Simulation summary

With r2SCAN with HSE06 band edges, we obtain for antisite titanium on the lithium sublattice (TiLi) in triclinic Cs3LiTi7O16 (P1, triclinic) (in the growth regime where the defect forms most readily) (remark: further charges may be stable) a formation energy (E_F = E_g/2) of -5.19 eV.

With DFT (r2SCAN), we obtain for the tetragonal Zr2Co2In (100) surface (P4/mbm, tetragonal) (top layer Zr, then Co) a mean of the two principal surface stresses (tension positive) of 1.2 N/m.

With hybrid DFT (HSE06), we obtain for the (10-10) surface of Li4TaNb3O12 (R3) (ending in 4 O over Li4TaNb3O4, from the bulk band edges) a VBM depth below vacuum of 9.11 eV.

With DFT (r2SCAN), we obtain for the (103) surface of Ba2ScO4 (I4/mmm) (ending in half a plane of ScO over Ba) a work function φ of 3.55 eV.

Calculations on a substitutional indium impurity at the zinc site (InZn) in tetragonal CuZn2AlS4 (I-42m, tetragonal) with DD-RSH-CAM (remark: further charges may be stable) yield a (-/+) charge transition level above the VBM of 3.28 eV and a (-/+) charge transition level below the CBM of 0.66 eV.

Calculations on a substitutional magnesium impurity at the scandium site (MgSc) in rhombohedral ScInO3 (R-3, rhombohedral) with DD-RSH-CAM yield a (-/0) charge transition level above the VBM of 1.76 eV and a (-/0) charge transition level below the CBM of 4.17 eV.

Calculations on a neutral vacancy on the ruthenium sublattice (VRu) in hexagonal Ru7B3 (P63mc, hexagonal) (6c site (0.46, 0.54, 0.5), under Ru-rich conditions) with DFT (r2SCAN) yield a formation energy of the unrelaxed defect of 1.76 eV and a ΔM_tot of 0.0 Bohr magnetons.

Calculations on the beta-BaB4O7 (001) surface (top layer BaB2O3 (out of BaB4O3), then 2 B (out of BaB4O3), 4 O, 4 O, BaB4O3 and BaB4O3) with DFT (r2SCAN) yield a γ_surf of 0.82 J/m^2.